DFT results

With PBEsol, we obtain for Sr2ZnGa3 [Cm] a density of states within about 0.2 eV of the Fermi level of 0.375 states/eV per atom, a shear modulus (Hill average) of 34.85 GPa, a Young's modulus (Hill average) of 83.90 GPa, a Drude plasma energy (mean over directions) of 3.394 eV, a resistivity times mean free path, ρλ (mean over directions) of 24.08 10⁻¹⁶ Ω m² and a Poisson's ratio (Hill average) of 0.204. Calculations on Hf2GaSb3 [P-4m2] with HISS yield a density of states within about 0.2 eV of the Fermi level of 0.276 states/eV per atom. With HISS, we obtain for ZrTiMo2Si4 [Pm] a density of states within about 0.2 eV of the Fermi level of 0.205 states/eV per atom. Calculations on BaZnCd3 [I4mm] with r²SCAN+SOC yield a density of states within about 0.2 eV of the Fermi level of 0.651 states/eV per atom. Calculations on In2Si [I4/mcm] (on the lattice of In2Al) with r2SCAN yield a density of states within about 0.2 eV of the Fermi level of 0.394 states/eV per atom, a Drude plasma energy (mean over directions) of 8.700 eV, a Drude plasma energy (in the basal plane) of 8.260 eV, a Drude plasma energy (along c) of 9.519 eV, a resistivity times mean free path, ρλ (mean over directions) of 8.491 10⁻¹⁶ Ω m² and a resistivity times mean free path, ρλ (in the basal plane) of 9.157 10⁻¹⁶ Ω m². With TPSS, we obtain for WSi [P2_13] a density of states within about 0.2 eV of the Fermi level of 0.574 states/eV per atom. Calculations on HfZrTa2Ge2 [I4mm] (under uniaxial strain of +1% in the [110] direction) with optB86b-vdW yield a density of states within about 0.2 eV of the Fermi level of 0.473 states/eV per atom, an energy relative to the unstrained cell of 1.772 meV/atom and a uniaxial stress, positive in tension of 3.100 GPa. With AM05, we obtain for SrAl4 [I4/mmm] (remark: doubtful) a density of states within about 0.2 eV of the Fermi level of 0.404 states/eV per atom.